Calculated properties

Formula & Space group & Functional & Result \\
\hline
Tl2Pd2O7 & Fd-3m & DFT (r2SCAN) & heat of formation -0.72 eV per atom \\
FeNiP & P-62m & DFT (r2SCAN) & heat of formation -0.38 eV per atom \\
Cs11KMg2Ge16 & P2_1 & DFT (r2SCAN) & compression modulus 13 GPa \\
Al5Si4C4N5 & Cmc2_1 & r²SCAN+rVV10 & rigidity modulus 159 GPa; Young's modulus (Y) 384 GPa \\